r2SCAN run on amorphous InGaZnO4, O atom (neighbours Zn at 1.89 Å (which has 5 O), Zn at 1.95 Å (3 O), In at 2.05 Å (6 O); 2.84 Å from the defect) at an O vacancy holding two H (charge 0; as two H on metals; the missing O was bonded to 3 In and 1 Zn; nearest metals In at 2.1 Å, In at 2.3 Å, Zn at 2.3 Å, In at 2.4 Å and Zn at 2.9 Å) (remark: not checked against measurements; a learned potential made the glass; includes a lasting rearrangement of the glass; with the core hole its sign may differ) finished: ΔE_B(O 1s, initial state) with respect to the pristine-film O average = -0.39 eV, initial-state contribution to the O 1s binding energy shift, referenced to the same atom with no defect present = -0.50 eV
HSE06-D3//r2SCAN+rVV10 run on InMe3 adsorbed on a free monolayer of MoS2, with one top S in 16 missing, adsorbed as the whole molecule, 0.72 per square nanometre (remark: not checked against measurements) finished: adsorption energy (negative if bound) = -0.91 eV
r2SCAN + T-matrix and Boltzmann transport run on C (Fd-3m), Cu on C's site, charge -1, 2 unpaired electrons, no free-carrier scattering, 1e20 defects/cm³ (remark: this method missed its lab check on dopants that give free carriers; leaves out scattering by the defect's spin or reorientation; rough, as its spin state depends on the k-points) finished: avg. phonon-defect scattering rate (ΔM only, f = 4 THz) = 1.0 ns⁻¹, avg. phonon-defect scattering rate (ΔM only, f = 6 THz) = 8.2 ns⁻¹, avg. phonon-defect scattering rate (ΔM only, f = 8 THz) = 61 ns⁻¹, avg. phonon-defect scattering rate (ΔM only, f = 12 THz) = 310 ns⁻¹, avg. phonon-defect scattering rate (ΔM only, f = 16 THz) = 81 ns⁻¹, avg. phonon-defect scattering rate (ΔM only, f = 24 THz) = 75 ns⁻¹
PBEsol run on Ca-Ti co-doped h-BN-like GaN (25% Ca, 25% Ti of cation sites), constrained to be planar, zero external stress, random alloy modelled by one Ga24Ca12Ti12N48 SQS (remark: not checked against measurements) finished: lattice constant a = 3.532 Å, c lattice parameter = 4.564 Å
CCSD(T)//ωB97X-D3(BJ) run on YCl3 + SiH2 → Y(SiH2Cl)Cl2 (insertion, gas phase) (remark: the same calculation in ωB97M-V missed its lab check on transition metals' reaction enthalpies; the bond is only partly broken in the product) finished: 298 K reaction enthalpy = -156.6 kJ mol⁻¹
rev-vdW-DF2 run on low-cristobalite SiO2(101) (single-silanol coverage: 4.9 nm⁻²), band of the symmetric C-H stretch of CH2 bonded to two C (mixed with the symmetric C-H stretch of CH3 bonded to C; one mode per cell) at the reacting site after the step O-H* + Si(nPr)Cl3 → O-Si(nPr)Cl2* + HCl, cell area 1.6 nm² (remark: not checked against measurements; the product may have lower forms) finished: infrared intensity per cell for polarization perpendicular to the surface = 8.1 km/mol
PBE0-D3(BJ)//ωB97X-D3(BJ) run on gaseous CH2NMe2, name: dimethylaminomethyl radical finished: adiabatic ionisation potential (AIP) = 5.63 eV
ωB97M-V//ωB97X-D3(BJ) run on the reactant complex of the gas-phase reaction HN(CH3)2 + Si(OCH3)(OSiH3)3 → CH3OH + Si(OSiH3)3(N(CH3)2), singlet; second reactant: a molecular model of a methoxy group; surface modeled: silica (remark: not checked against measurements) finished: enthalpy relative to the separated reactants at 298 K = -29.1 kJ mol⁻¹